Computed values

NaTbO2 (I4_1/amd); HISS; V/N 13.8 Å³/atom
Ti2ZnN MAX phase; r2SCAN+rVV10; V/N 12.9 Å³/atom
Ti4IrRh3Sb4 (P-43m); GGA-PBEsol; V/N 18.7 Å³/atom
Ba2SrSeO6 (Fm-3m); PET-OMAD-S (machine-learned potential); V/N 14.5 Å³/atom
CoMoN2 (P6_3/mmc); SevenNet-0 (machine-learned potential); V/N 9.8 Å³/atom
Mo3S4SeTe (Cm), at a pressure of 6 GPa; DFT-LDA; V/N 17.3 Å³/atom
CaAu4P2 (R-3m); HSE12; V/N 19.0 Å³/atom
Li2AlGaI8 (C2), +0.75% strain applied along the [001] axis; SevenNet-l3i5 (machine-learned potential); V/N 44.7 Å³/atom
NaAuI2 (P6_3/mmc); optB86b-vdW; V/N 40.1 Å³/atom
Cu2CdTiS4 (I-42m); PET-OMat-S (machine-learned potential); V/N 20.5 Å³/atom
In3Al2N2P3 (R3m), +2.4% uniaxial strain along [1-100]; TM; V/N 19.3 Å³/atom
VRhSn (F-43m); r²SCAN; V/N 18.1 Å³/atom